Crystal  Symmetry  Case  Theory  Result
LiAgN2O4  Cm  -  PBE  V/N 13.0 Å³ per atom
ordered ZnS0.5Se0.5  P-4m2  -0.5% strain applied along the [100] axis  Stillinger-Weber (force field)  lowest zone-center optical phonon frequency (negative if imaginary) 138.3 1/cm